Calculations on an unsupported 2-cation-layer Hf0.5Zr0.5O2 (001) slab cleaved from the monoclinic P21/c phase (Hf/Zr in alternate layers, double-sided adsorption, 2 H2O per side, cell area 27 Å²) with r2SCAN+rVV10 (remark: not checked against measurements; sensitive to the arrangement of H) yield an average bond length of 2-fold coordinated O at the surface with the higher vacuum level of 2.04 Å, an average Bader charge of 2-fold cation-coordinated oxygen at the higher-vacuum-level surface of -1.28 e, an average bond length of 3-fold coordinated O at the surface with the higher vacuum level of 2.10 Å, an average Bader charge of 3-fold cation-coordinated oxygen at the higher-vacuum-level surface of -1.31 e, an average bond length of 4-fold coordinated O at the surface with the higher vacuum level of 2.22 Å and an average Bader charge of 4-fold cation-coordinated oxygen at the higher-vacuum-level surface of -1.34 e.
Calculations on a free-standing (001) film of 6 cation layers cut from antipolar orthorhombic (Pbca) ZrO2 (indexed on a 10.1 × 5.3 × 5.1 Å cell, with 2 H2O taken up on each face per 53 Å² cell) with r2SCAN+rVV10 (remark: not checked against measurements) yield a mean d(M–O_2c) at the surface of 1.99 Å, an average Bader charge on surface O atoms bonded to 2 cations of -1.28 e, a mean d(M–O_3c) at the surface of 2.10 Å, an average Bader charge on surface O atoms bonded to 3 cations of -1.31 e, a mean d(M–O_4c) at the surface of 2.21 Å and an average Bader charge on surface O atoms bonded to 4 cations of -1.35 e.
Calculations on an unsupported (101) nanosheet comprising 3 cationic layers of orthorhombic Pbcn-HfO2 (bare slab, Miller indices for a 4.9 × 5.7 × 5.2 Å cell) with r2SCAN+rVV10 (remark: not checked against measurements; the film left that phase as it relaxed, and what it became depends on the search) yield a mean d(M–O_2c) at the surface of 2.00 Å, an average Bader charge on surface O atoms bonded to 2 cations of -1.27 e, a mean d(M–O_3c) at the surface of 2.12 Å and an average Bader charge on surface O atoms bonded to 3 cations of -1.31 e.